First-principles data

- Rb2NaRuF6(110) (Fm-3m), slab thickness = 12.0 Å: HSE06 hybrid DFT ionization energy 5.57 eV
- CaMgAl4 (F-43m), Sr_Ca defect, 1-in-8 replacement: OFR2 substitution energy E_sub 0.35 eV
- VMo3(010) (Immm), slab thickness = 6.5 Å: HSE12s electron work function 4.77 eV
- RuRhAlSi (F-43m), neutral Ru_Al defect, 32-atom cell, chemical potentials of the pure elements: SCAN (remark: doubtful: it includes the strain energy of another functional's geometry) ΔEf 3.79 eV
- L12 VRh3, Cr_Rh defect, 1-in-24 replacement: DFT (PBEsol) D(E) averaged from about 0.4 eV below to about 0.4 eV above EF 0.761 states/eV per atom, spin polarization near the Fermi level -0.16 %, total magnetization of the cell 1.1 μB, max. atomic spin moment ms 1.116 μB
- ScCu4In (F-43m), Ni_Cu defect, 1-in-16 replacement: r2SCAN meta-GGA substitution energy E_sub 0.03 eV
- CdC4N2H4Cl2(100) (C2/m), slab thickness = 17.3 Å: DFT-LDA (remark: doubtful: it includes the strain energy of another functional's geometry) E_surf 0.13 J m-2
- CaSn2 (R-3m): DFT (PBEsol) D(E) averaged from about 0.2 eV below to about 0.2 eV above EF 0.219 states/eV per atom, mean Fermi speed 4.725 10⁵ m/s, polycrystalline shear modulus in the Voigt-Reuss-Hill approximation 26.94 GPa, Young's modulus E in the Hill approximation 66.30 GPa, elastic modulus C11 74.35 GPa, elastic modulus C12 25.55 GPa
- Hf3ZrS4Te4 (Pm), 2D slab, 2L: DFT-LDA D(E) averaged from about 0.2 eV below to about 0.2 eV above EF 0.152 states/eV per atom
- MgRh2Si (Fm-3m), (110) surface, 6.3 Å film: r2SCAN+D3(BJ) E_surf 1.95 J m-2
- LaIr2SnSb (Cmme), In_Sn defect, 1-in-6 replacement: DFT (PBEsol) substitution energy E_sub 0.42 eV
- Sb5As3Se12 (Pm): PET-OMat-S+D3(BJ) (machine-learned potential) volume per atom 25.6 Å³ per atom
- Zr2MoRh (Fm-3m): HSE06 hybrid DFT (remark: doubtful: it includes the strain energy of another functional's geometry) ΔHf -0.53 eV/atom
- Y2Pt6Si(0001) (R-3m), slab thickness = 5.8 Å: AM05 (remark: doubtful: it includes the strain energy of another functional's geometry) E_surf 1.20 J m-2
- MnV2S6 (C2/m), 2D slab, 2L: rVV10 (remark: doubtful) electron work function 5.71 eV
- antifluorite Mg2C, Cd_Mg defect, 1-in-32 replacement: DSH calculated max. energy gap near EF 1.606 eV, calculated electronic gap between occupied and empty levels 1.606 eV